[r²SCAN] KWN2 (space group I-42d, no. 122): magnetic moment = 0.00 μB per atom
[r²SCAN+rVV10] Ni5S8 (space group F-43m, no. 216): modulus of elasticity in shear = 39 GPa, Young's modulus E = 102 GPa
[HSE] Pr2ScNbO7 (space group Imma, no. 74): enthalpy of formation = -3.37 eV atom⁻¹
[r²SCAN] La5ThTaO12 (space group P1, no. 1), spin polarization neglected: enthalpy of formation = -3.73 eV atom⁻¹